formula & space group & system & method & cell parameter a [angstrom] & cell length b [angstrom] & c-axis lattice parameter [angstrom] & crystal density [g/cm3] & nearest-neighbor distance averaged over all atoms [angstrom] & minimum first-shell coordination distance d_min of O [angstrom] \\
\hline
TiSiO4 & Cmmm, orthorhombic & +1.5% biaxial strain in the (001) plane & DFT (PBEsol) & 6.332 & 6.389 & 2.763 & 4.158 & 1.836 & 1.805 \\